Simulation summary

isolated neutral Fe–Cs atom pair, lowest electronic state found, head-on collision, by centre-of-mass energy by scalar-relativistic LDA (remark: not checked against measurements) => turning-point distance for a collision energy of 1000 eV 0.622 Å, turning-point distance for a collision energy of 3000 eV 0.4476 Å
CsCl-type NiAl(110)–N–CsCl-type NiAl(110) junction with 12.1 N atoms per nm², listed from the bottom up, close-packed rows parallel by DFT (r2SCAN) (remark: an idealized interface; a lower structure may exist) => nitrogen net Bader charge per unit area -29.5 e/nm²
pristine RuAl(110), Ru atom (in C12H13Ru; bonded to 7 C, and to 2 Al and Ru of the surface) of reacted (benzene)(1,3-cyclohexadiene)ruthenium (split into C12H13Ru (on Al and Ru) and H (on Ru)), coverage 1.00 per nm² by r2SCAN ΔSCF on r2SCAN+rVV10 geometries (remark: its lab check passed, but had no case like this; its calibration, in a metal, may not carry over; other products may be lower; less sure for a transition metal in a compound) => Ru 3d5/2 binding energy (referenced to the Fermi level, calibrated to one measured line) 279.84 eV
a-InGaZnO4 at a low density of 5.53 g/cm³, O atom (bonded to 2 In and 2 Ga; 2.59 Å from the defect) at an O vacancy holding two H (charge 0; as two H on metals; the missing O was bonded to 2 In and 1 Zn; nearest metals In at 2.0 Å, Zn at 2.1 Å, In at 2.1 Å, Zn at 3.6 Å and Zn at 3.6 Å) by DFT (r2SCAN) (remark: such values missed their lab check; a learned potential made the glass) => ¹⁷O C_Q -2.68 MHz, asymmetry ηQ of the quadrupole coupling tensor 0.88